First-principles data

r2SCAN gives CdMgNaCsSb₂ (space group Cm) a volume of 32.6 Å³ per atom.

LDA predicts that Zn₂Ni₂Co₂ZrHf (space group P4̄m2) (remark: doubtful: it includes the strain energy of another functional's geometry) has an energy of mixing from ZrCoNiZn and HfCoNiZn in the F-43m structure of 0.374 meV/atom.

r2SCAN+D3(BJ)-ATM predicts that a neutral Pt vacancy in Ba₂Pt₆GaGe (barium platinum gallium germanide) (space group R3̄m) (30-atom supercell) has a density of states within about 0.4 eV of the Fermi level of 0.351 states/eV per atom.

r2SCAN gives In4AlGaP2Bi4 (space group C222) an energy of formation of -0.10 eV per atom.